DFT results

Crystal; Case; Theory; Bond distance of the new Cl–Li bond in the final state [angstrom]
LiF(100); ligand transfer F* + SiF3Cl → Cl* + SiF4, which hands Cl to a top Li atom (originally bonded to 5 F), 1.18 nm² cell; r²SCAN+rVV10; 2.37